Calculations on orthorhombic CrO₃Y with GGA-PBE (remark: not the ground state) yield a maximum local spin moment of 2.759 μB. Experiment gives it an ordered moment of 3 μB (orthorhombic perovskite, for Cr, neutron diffraction).
Calculations on Br₂H₄MnO₂ (C2/m) with GGA-PBE yield a maximum local spin moment of 4.370 μB.
With GGA-PBE, we obtain for AgCl₆CrCs₂ (P-3m1) a maximum local spin moment of 2.866 μB.
Calculations on Al₂O₆ScTi (R3) with GGA-PBEsol yield a maximum local spin moment of 0.640 μB and a ScAlO₃–TiAlO₃ mixing energy (R3c endmembers as reference) of 18.81 meV/atom.